First-principles data

Calculations on ordered Si2.75Ge0.25N4 [P1] (+2% [001] uniaxial strain) with DFT-r2SCAN yield a d_max from N to its first coordination shell of 1.842 Å and a mean strain normal to the load axis of -0.481 %. With DFT-PBEsol, we obtain for ordered Ge1.5Si1.5N4 [Cc] (biaxial ε∥ = -1.5%, (100) plane) a d_max from N to its first coordination shell of 1.849 Å and a lattice strain perpendicular to the (100) planes of 1.018 %. Calculations on ordered Sn0.5GeSi1.5N4 [Pm] (biaxial ε∥ = +2.4%, (001) plane) with DFT-PBEsol yield a d_max from N to its first coordination shell of 2.014 Å and a lattice strain perpendicular to the (001) planes of -1.723 %. With DFT-PBEsol, we obtain for Ta2NS [Amm2] (-2.4% [010] uniaxial strain) a d_max from N to its first coordination shell of 2.305 Å and a mean strain normal to the load axis of 0.710 %. Calculations on Sc6GaN7 [Immm] with DFT-PBEsol yield a d_max from N to its first coordination shell of 2.235 Å. With DFT-PBEsol, we obtain for YSc2Ga3N6 [C2] (biaxial ε∥ = +1.5%, (010) plane) a d_max from N to its first coordination shell of 2.380 Å and a lattice strain perpendicular to the (010) planes of -0.789 %. Calculations on GaAlNP [Pmm2] (+1% [100] uniaxial strain) with DFT-PBE yield a d_max from N to its first coordination shell of 2.094 Å and a mean strain normal to the load axis of -0.281 %. With DFT-PBEsol, we obtain for YInGaN3 [C2/m] (at 6 GPa) a d_max from N to its first coordination shell of 2.475 Å and a change in cell volume of -3.179 %. Calculations on TaMo5N6 [C2/m] (+1% biaxial strain in the (001) plane) with DFT (LDA) yield a d_max from N to its first coordination shell of 2.197 Å and a lattice strain perpendicular to the (001) planes of -0.524 %. Calculations on WMoN2 [Cc] (-3% biaxial strain in the (001) plane) with DFT-r2SCAN yield a d_max from N to its first coordination shell of 2.231 Å and a lattice strain perpendicular to the (001) planes of 2.265 %. With DFT-PBEsol, we obtain for ZrTi5N6 [C2/m] (+0.5% [100] uniaxial strain) a d_max from N to its first coordination shell of 2.199 Å and a mean strain normal to the load axis of -0.120 %. Calculations on boron nitride [Fmm2] (-2% [010] uniaxial strain) with rev-vdW-DF2 yield a d_max from N to its first coordination shell of 1.449 Å and a mean strain normal to the load axis of -0.003 %.